Compound	Case	Theory	Remark	Quadrupole coupling C_Q of ⁷¹Ga [MHz]	Field-gradient asymmetry η
InGaZnO4 in a low-density amorphous state at 5.24 g/cm³	Ga atom (bonded to 4 O; 3.67 Å from the defect) at an O vacancy (charge +2; the missing O was bonded to 1 In and 2 Ga; nearest metals Ga at 1.9 Å, Ga at 2.0 Å, In at 2.6 Å, In at 3.0 Å and Zn at 3.5 Å)	r²SCAN	such values missed their lab check; a learned potential made the glass	-9.4	0.69